DFT results

According to r2SCAN+rVV10, KVO3 in Pbcm has an energy of formation of -2.57 eV/atom. Experiment gives it a formation enthalpy of -1170 kJ/mol (orthorhombic). At the DFT (r2SCAN) level, FeGa2 in P4/mmm, #123 shows an energy of formation of -0.09 eV/atom. At the DFT (r2SCAN) level, AuBO2 in Pnma, #62 shows an energy of formation of -1.41 eV/atom. At the DFT (r2SCAN) level, ZrMn2Ir3 in P-3m1 shows an energy of formation of -0.57 eV/atom. At the r2SCAN+rVV10 level, Ga2Ge3Bi5 in R-3m, #166 shows an energy of formation of 0.14 eV/atom. According to r2SCAN+rVV10, Sc4MnCo6Si in P-3m1, #164 has an energy of formation of -0.38 eV/atom. At the r2SCAN+rVV10 level, CrVSbTe3 in Pnma, #62 shows an energy of formation of -0.34 eV/atom. At the DFT (r2SCAN) level, Mo2Mn2CuAl2B2 in Cmmm, #65 shows an energy of formation of -0.34 eV/atom. At the DFT (r2SCAN) level, AgGeF3 in P213 shows an energy of formation of -1.91 eV/atom. According to r2SCAN+rVV10, Ag2S2O5 in Cm, #8 has an energy of formation of -0.93 eV/atom. According to r2SCAN+rVV10, Mn3Se2S in P-6m2, #187 has an energy of formation of -0.90 eV/atom. According to r2SCAN+rVV10, Fe2PdS4 in P2_1/c, #14 has an energy of formation of -0.42 eV/atom.